r2SCAN+rVV10//rev-vdW-DF2 run on step WCl6* + Si* → WCl5* + SiCl* on Si-terminated tetragonal WSi2(112) at a pre-existing Si coverage of 14.5 per nm², lateral cell area: 1.24 nm² (remark: the same calculation in rev-vdW-DF2 missed its lab check on clean surfaces' barriers; the surface itself rearranges; the layer rearranges into a lower form than its reference; the search may have missed a lower arrangement of the layer) finished: reverse activation energy relative to the separately adsorbed products = 2.65 eV
RPBE//rev-vdW-DF2 run on *OH → *H + *O on Ir(211), O precoverage 9.1 atoms/nm², lateral cell area: 1.09 nm² (remark: the layer rearranges into a lower form than its reference; the layer rearranges into a higher form than its reference, and a lower one may exist; the layer has a lower arrangement that the search missed; the search may have missed a lower arrangement of the layer) finished: reverse activation energy relative to the separately adsorbed products = 0.61 eV
r2SCAN+rVV10//rev-vdW-DF2 run on SiH3Cl* → SiH3* + Cl* step on a NiSi(111) slab with Ni/Si termination and 0.6 iPr-dad per nm² already adsorbed, 1.54 nm² cell, iPr-dad: 1,4-diisopropyl-1,4-diazabutadiene (remark: the same calculation in rev-vdW-DF2 missed its lab check on clean surfaces' barriers; the saddle is mainly another motion than the bond's breaking; further bonds break past the saddle) finished: reverse activation energy relative to the separately adsorbed products = 1.72 eV, energy of the activated complex relative to the reactant in the gas phase = -0.27 eV
r2SCAN+rVV10//rev-vdW-DF2 run on surface reaction HI(a) → H(a) + I(a) over Si-terminated TaSi2(10-12) precovered by I at 6.5 per nm², lateral cell area: 1.53 nm² (remark: the same calculation in rev-vdW-DF2 missed its lab check on clean surfaces' barriers; the surface itself rearranges; the barrier may be too high, as the path starts above the reactants' lowest state; the layer rearranges into a higher form than its reference, and a lower one may exist; the search may have missed a lower arrangement of the layer) finished: reverse activation energy relative to the separately adsorbed products = 1.11 eV